{"formula": "amorphous SiO₂ with a surface OH density of 4.1 nm⁻²", "case": "band of the symmetric C-H stretch of CH3 bonded to N (2 modes per cell) at the reacting site before the step O-H* + (O)2Hf(NEtMe)2* → (O)3Hf(NEtMe)* + HNEtMe (earlier: Hf(NEtMe)4 binds at O-H and loses NEtMe as HNEtMe, then the grafted group loses NEtMe as HNEtMe to another O-H), 1.5 nm² per periodic cell", "xc": "rev-vdW-DF2", "remark": "such values missed their lab check in r2SCAN+rVV10; one small patch, and a learned potential made the glass", "intensity-weighted mean harmonic frequency [cm⁻¹]": 2875}